Computed values

Within r2SCAN molecular dynamics, the recoil ejection of HfF from the surface of rearranged form of amorphous HfO2 with F, then modified (O replaced by 2 F: 0.8 per nm²) (single trajectory, 16.41 eV kick to the whole HfF group along the outward normal (2 Hf-O and 5 Hf-F surface bonds, Hf 1.77 Å below the topmost atom), 1.19 nm² cell at 0 K, fragment taken as the kicked atoms with the ligands they carried, less any lost on the way) (remark: may be off, as the trajectory didn't conserve energy well; a learned potential made the glass) is found to have a rise of the departing fragment at a time of 136.73 fs of 3.51 angstrom, a rise of the departing fragment at a time of 163.44 fs of 4.01 angstrom, a rise of the departing fragment at a time of 189.04 fs of 4.55 angstrom and a rise of the departing fragment at a time of 213.04 fs of 5.05 angstrom.